Simulation summary

HCl adsorbed on Si-terminated NbSi2(10-12) precovered with 3.9 SiCl per nm², 1.53 nm² cell
functional: rev-vdW-DF2
d(Cl–H) in the adsorbate: 1.30 Å

HCl adsorbed on Al-terminated γ-TiAl(110) precovered with 11.0 Cl per nm², periodic surface cell of 1.37 square nanometres
functional: rev-vdW-DF2
remark: the surface itself rearranges; the layer rearranges into a lower form than its reference; may include a further rebuilding of the surface; the layer is metastable
d(Cl–H) in the adsorbate: 1.30 Å